compound  space group  functional  result
(NH4)3PbBiGe2Te4F4  No. 160  HSE06 with spin-orbit coupling  bandgap calculated using HSE06 with SOC 0.37 eV; spin splitting at the top of the valence band with the HSE06 hybrid functional 82 meV; HSE06 spin splitting at the conduction band minimum 477 meV; linear-in-k spin-splitting parameter of the conduction band edge from HSE06 3.60 eV Å; Rashba character of the spin texture around the conduction band minimum in HSE06 100 %; fraction of the CBM spin texture along a single axis (HSE06) 50 %
ZnAlAsTe  No. 31  HSE06 with spin-orbit coupling  bandgap calculated using HSE06 with SOC 2.03 eV; energy separation between the VBM and the split-off band in HSE06 0.665 eV; spin splitting at the top of the valence band with the HSE06 hybrid functional 0.000 meV; linear spin-splitting coefficient at the valence band maximum (HSE06) 0.16 eV Å; Rashba character of the spin texture around the valence band maximum in HSE06 51 %; fraction of the valence-band-edge spin texture along a single axis (HSE06) 100 %
PbYBiZrO6  No. 7  HSE06 with spin-orbit coupling  bandgap calculated using HSE06 with SOC 2.49 eV; spin splitting at the top of the valence band with the HSE06 hybrid functional 8 meV; HSE06 spin splitting at the conduction band minimum 249 meV; linear-in-k spin-splitting parameter of the conduction band edge from HSE06 1.35 eV Å; Rashba character of the spin texture around the conduction band minimum in HSE06 100 %; fraction of the CBM spin texture along a single axis (HSE06) 51 %
KCdWTe2Cl3  No. 143  HSE06 with spin-orbit coupling  bandgap calculated using HSE06 with SOC 1.13 eV; spin splitting at the top of the valence band with the HSE06 hybrid functional 618 meV; HSE06 spin splitting at the conduction band minimum 32 meV; HSE06 VBM valley splitting 618 meV; HSE06 lowest direct band gap minus fundamental band gap, both including spin–orbit coupling 0.00 eV
LiBiO2  No. 45  HSE06 with spin-orbit coupling  bandgap calculated using HSE06 with SOC 3.31 eV; spin splitting at the top of the valence band with the HSE06 hybrid functional 16 meV; HSE06 spin splitting at the conduction band minimum 24 meV; HSE06 VBM valley splitting 0.000 meV; HSE06 lowest direct band gap minus fundamental band gap, both including spin–orbit coupling 0.01 eV
BiRuIrTeSe2  No. 7  HSE06 with spin-orbit coupling  bandgap calculated using HSE06 with SOC 0.66 eV; spin splitting at the top of the valence band with the HSE06 hybrid functional 115 meV; HSE06 spin splitting at the conduction band minimum 20 meV; linear-in-k spin-splitting parameter of the conduction band edge from HSE06 0.40 eV Å; Rashba character of the spin texture around the conduction band minimum in HSE06 32 %; fraction of the CBM spin texture along a single axis (HSE06) 68 %
La3Sb5Te12  No. 160  HSE06 with spin-orbit coupling  bandgap calculated using HSE06 with SOC 0.18 eV; spin splitting at the top of the valence band with the HSE06 hybrid functional 105 meV; linear spin-splitting coefficient at the valence band maximum (HSE06) 2.52 eV Å; Rashba character of the spin texture around the valence band maximum in HSE06 100 %; fraction of the valence-band-edge spin texture along a single axis (HSE06) 50 %; overall weight of one spin axis in the VB-edge spin texture with the HSE06 hybrid functional 50 %
Rb4Sr3Bi(CO3)4SF3  Pmm2  HSE06 with spin-orbit coupling  bandgap calculated using HSE06 with SOC 0.39 eV; spin splitting at the top of the valence band with the HSE06 hybrid functional 342 meV; linear spin-splitting coefficient at the valence band maximum (HSE06) 5.63 eV Å; Rashba character of the spin texture around the valence band maximum in HSE06 62 %; fraction of the valence-band-edge spin texture along a single axis (HSE06) 99 %; overall weight of one spin axis in the VB-edge spin texture with the HSE06 hybrid functional 99 %